A Zr atom (bonded to 6 O at 2.08 to 2.40 Å and 1 F at 2.15 Å; bonded to the added F; 2.8 Å into the orthorhombic Hf0.5Zr0.5O2 from the electrode's outer plane that the polarization points towards) at F on O's site (1.1 Å outside the electrode's outer plane that the polarization points towards) in a stack of orthorhombic Hf0.5Zr0.5O2 slab between the (111) surfaces of two TiN electrodes was studied in PBEsol ΔSCF on r²SCAN geometries (remark: atoms' shifts narrowly missed their lab check; one small model of the interface; includes a wider rearrangement of the stack; atoms move off their sites; the stack's own moments are left out; a final state screened by an electron from the metal, up to 1 eV under the poorly screened one; the oxide's binding energies are probably too high), where its Zr 3d BE shift vs. ZrF4(g) (solid from EF, gas from E_vac) equals -9.17 eV.